First-principles data

DFT-HSE06 predicts that the (11-20) face of gold antimonide Au2Sb (P63/mmc) (6.2 Å thick film) has a mean density of states in a window of roughly ±0.2 eV centred on E_F of 0.411 states/eV per atom.